We ran r2SCAN shifted to the HSE06 gap on orthorhombic BaTb2ZnO5 (Pnma, No. 62) and found that its a-axis refractive index at 589 nm is 2.04, its RI at 589 nm (along b) is 2.02 and its refractive index n in the crystallographic c direction at λ = 589 nm is 2.02. We ran r²SCAN on orthorhombic Sc3Pt4In (Pmma, No. 51) and found that its scandium 3d occupation number per atom is 1.8, its centroid of the occupied Sc 3d PDOS (EF = 0) is -3.10 eV, its platinum 5d occupation number per atom is 9.0, its centroid of the occupied Pt 5d PDOS (EF = 0) is -3.66 eV, its indium 5s occupation number per atom is 1.2 and its centroid of the occupied In 5s PDOS (EF = 0) is -6.56 eV. When tetragonal SrRh2GeAs (I4mm, No. 107) is calculated with r²SCAN, the CIELAB lightness is 75, the CIE 1976 a* coordinate is 2, the yellowness (b*) is 5 and the chroma C* is 5. When monoclinic CsHgAsS3 (P21/c, No. 14) is calculated with r2SCAN+rVV10, the arsenic 4p occupation number per atom is 2.9, the sulfur 3p occupation number per atom is 4.8 and the sulfur 3p band centre (filled states only, valence band top at zero) is -1.99 eV.